First-principles data

GGA-PBE gives Ni5Zr3Si8 (space group #25) (P = 2 GPa) a density of states within about 0.4 eV of the Fermi level of 0.488 states/eV per atom.